| compound | system | functional | remark | ε_∞ perpendicular to c | out-of-plane optical dielectric constant (parallel to c) |
|---|---|---|---|---|---|
| Dy-substituted wurtzite GaN (25% cation-site substitution) | no applied stress, one SQS realization with cell contents Ga36Dy12N48 | r2SCAN | the same calculation in r2SCAN+rVV10 missed its lab check | 5.94 | 6.01 |
| wurtzite GaN with Gd on 33.3% of the cation sites | (0001) film at -3% biaxial strain, one quasi-random Ga32Gd16N48 cell | r2SCAN | the same calculation in r2SCAN+rVV10 missed its lab check | 6.20 | 6.31 |